Computed values

Crystal	Space group	Method	Result
ScSI	Pmmn	r2SCAN+D4	calculated Kane energy of the transition across the least direct gap 0.67 eV
K2PaNbO6	Fm-3m	r2SCAN+rVV10	volume 14.5 Å³/atom
Zr2PSe2	R-3m, no. 166	r2SCAN+rVV10	energy of formation -1.57 eV/atom
KPt2Be2	I4/mmm, no. 139	DFT-r2SCAN	density 7.55 g/cm³; cohesive energy 4.39 eV/atom; states at Fermi level 0.212 per eV per atom